{"formula": "tetragonal Hf3Ge2(110) contact to rhombohedral ZnTiO3(10-14)", "xc": "r2SCAN+rVV10 with HSE06 band edges", "remark": "this method failed a lab check: a barrier's change between two metals on one substrate", "Φ_Bn [eV]": 0.83, "Φ_Bp [eV]": 3.94}
{"formula": "Y3Au2 on BeTe(001)", "xc": "r2SCAN with HSE06 band edges", "remark": "this method failed its lab check", "Φ_Bn [eV]": 0.98, "Φ_Bp [eV]": 1.43}
{"formula": "tetragonal NbP(101) contact to cubic Mg2GeO4(110)", "xc": "r2SCAN+rVV10 with HSE06 band edges", "remark": "this method failed a lab check: a barrier's change between two metals on one substrate", "Φ_Bn [eV]": 1.36, "Φ_Bp [eV]": 3.89}
{"formula": "Fm-3m Co(110) on F-43m BN(110)", "xc": "r2SCAN+rVV10 with HSE06 band edges", "remark": "this method failed a lab check: a barrier's change between two metals on one substrate", "Φ_Bn [eV]": 3.33, "Φ_Bp [eV]": 2.46}
{"formula": "Cu2Sb on Ge(111)", "xc": "r2SCAN with HSE06 band edges", "remark": "this method failed its lab check", "Φ_Bn [eV]": 0.36, "Φ_Bp [eV]": 0.29}
{"formula": "orthorhombic Ni2Si(100) contact to tetragonal SrWO4(112)", "xc": "r2SCAN+rVV10 with HSE06 band edges", "remark": "this method failed a lab check: a barrier's change between two metals on one substrate", "Φ_Bn [eV]": 1.27, "Φ_Bp [eV]": 4.67}
{"formula": "tetragonal Y2BiO2(103) contact to tetragonal HfSiO4(110)", "xc": "r2SCAN+rVV10 with HSE06 band edges", "remark": "this method failed a lab check: a barrier's change between two metals on one substrate", "Φ_Bn [eV]": 1.97, "Φ_Bp [eV]": 5.32}
{"formula": "GaN covered by a-B0.9Y0.1O1.5", "xc": "r2SCAN with hybrid band edges", "remark": "a learned potential made the glass; this method failed a lab check: barrier for electrons", "electron injection barrier [eV]": 3.796}
{"formula": "TiSi on Si(001), with segregated Mg", "xc": "r2SCAN with HSE06 band edges", "remark": "this method failed its lab check", "Φ_Bn [eV]": 0.40, "Φ_Bp [eV]": 0.72}
{"formula": "NiAl(110) on Li2O(110) (antifluorite structure)", "xc": "r2SCAN+rVV10 with HSE06 band edges", "Φ_Bn [eV]": 3.28}
{"formula": "ScIr on H-terminated diamond(001)", "xc": "r2SCAN with HSE06 band edges", "remark": "this method failed its lab check", "Φ_Bn [eV]": 4.89, "Φ_Bp [eV]": 0.41}
{"formula": "ScPt3 on GaN(0001)", "xc": "r2SCAN with HSE06 band edges", "remark": "this method failed its lab check", "Φ_Bn [eV]": 1.54, "Φ_Bp [eV]": 1.62}
{"formula": "Sb on diamond(001)", "xc": "r2SCAN with HSE06 band edges", "remark": "this method failed its lab check", "Φ_Bn [eV]": 4.34, "Φ_Bp [eV]": 0.96}
{"formula": "cubic LaCd(110) contact to orthorhombic Ca3GeO(121)", "xc": "r2SCAN+rVV10 with HSE06 band edges", "remark": "this method failed a lab check: a barrier's change between two metals on one substrate", "Φ_Bn [eV]": 0.56, "Φ_Bp [eV]": 0.05}
{"formula": "YRh on 4H-SiC(000-1)", "xc": "r2SCAN with HSE06 band edges", "remark": "this method failed its lab check", "Φ_Bn [eV]": 1.94, "Φ_Bp [eV]": 1.19}
{"formula": "Os(0001) on HfO2(−111) (baddeleyite structure)", "xc": "r2SCAN+rVV10 with HSE06 band edges", "Φ_Bn [eV]": 2.18}
{"formula": "TiN on 3C-SiC(110)", "xc": "r2SCAN with HSE06 band edges", "remark": "this method failed its lab check", "Φ_Bn [eV]": 0.36, "Φ_Bp [eV]": 1.86}
{"formula": "monolayer h-BN on ZrTe2", "xc": "r2SCAN+rVV10 with HSE06 band edges", "Φ_Bn [eV]": 3.839, "Φ_Bp [eV]": 1.782}
{"formula": "P in place of Ge at the interface of TiGe2(010) on Ge(001)", "case": "1.24×10¹⁴ per cm²", "xc": "HSE", "remark": "an idealized interface; the same calculation in r2SCAN failed its lab check", "electron Schottky barrier height [eV]": 0.57, "p-type Schottky barrier height [eV]": 0.18}
{"formula": "Co(0001) bonded to KBr(001)", "xc": "r2SCAN+rVV10 with HSE06 band edges", "Φ_Bn [eV]": 2.28}
{"formula": "C49-TiSi2 on Si(111), with segregated Be", "xc": "r2SCAN with HSE06 band edges", "remark": "this method failed its lab check", "Φ_Bn [eV]": 0.44, "Φ_Bp [eV]": 0.68}
{"formula": "hexagonal VP(10-10) contact to trigonal CaMg2Sb2(10-11)", "xc": "r2SCAN+rVV10 with HSE06 band edges", "remark": "this method failed a lab check: a barrier's change between two metals on one substrate", "Φ_Bn [eV]": 0.72, "Φ_Bp [eV]": 0.46}
{"formula": "WSi2(110)/GaSe monolayer contact", "xc": "r2SCAN+rVV10 with HSE06 band edges", "remark": "this method failed a lab check: a barrier's change between two contacts, against spectra", "Φ_Bn [eV]": 0.68, "Φ_Bp [eV]": 2.308}
{"formula": "cubic CoSi(111) contact to cubic Rb2PbCl6(111)", "xc": "r2SCAN+rVV10 with HSE06 band edges", "remark": "this method failed a lab check: a barrier's change between two metals on one substrate", "Φ_Bn [eV]": 0.09, "Φ_Bp [eV]": 2.18}
{"formula": "Sc2Pt on Ge(001)", "xc": "r2SCAN with HSE06 band edges", "remark": "this method failed its lab check", "Φ_Bn [eV]": 0.25, "Φ_Bp [eV]": 0.40}
{"formula": "orthorhombic CoB(110) contact to cubic MgAl2O4(110)", "xc": "r2SCAN+rVV10 with HSE06 band edges", "remark": "this method failed a lab check: a barrier's change between two metals on one substrate", "Φ_Bn [eV]": 3.49, "Φ_Bp [eV]": 3.78}
{"formula": "MnSi on Si(111), with segregated Se", "xc": "r2SCAN with HSE06 band edges", "remark": "this method failed its lab check", "Φ_Bn [eV]": 0.41, "Φ_Bp [eV]": 0.70}
{"formula": "Ti5Si3 on InGaAs2(110)", "xc": "r2SCAN with HSE06 band edges", "remark": "this method failed a lab check: a barrier's change between two contacts on one III–V crystal; this method failed a lab check: a barrier's change between two nitrides or other such compounds on Si or Ge", "Φ_Bn [eV]": -0.38, "Φ_Bp [eV]": 0.89}
{"formula": "CuPd(110) bonded to Si-terminated La2SiO5(010)", "xc": "r2SCAN+rVV10 with HSE06 band edges", "Φ_Bn [eV]": 2.58}
{"formula": "4H-SiC covered by a-AlScO3", "xc": "r2SCAN with hybrid band edges", "remark": "a learned potential made the glass; this method failed a lab check: barrier for electrons", "electron injection barrier [eV]": 1.083}
{"formula": "Ru2B3 on SiGe(001)", "xc": "r2SCAN with HSE06 band edges", "remark": "this method failed its lab check", "Φ_Bn [eV]": 0.67, "Φ_Bp [eV]": 0.36}
{"formula": "cubic PtIn2(110) contact to trigonal Rb2PtC2(11-20)", "xc": "r2SCAN+rVV10 with HSE06 band edges", "remark": "this method failed a lab check: a barrier's change between two metals on one substrate", "Φ_Bn [eV]": 0.84, "Φ_Bp [eV]": 0.65}